V2AlC (space group #194), Os-on-vanadium substitution (Os_V); r²SCAN; μ(Os) 0 μB; defect relaxation volume 1.2 Å^3; shortest osmium-carbon distance 2.09 Å; shortest osmium-aluminum distance 2.65 Å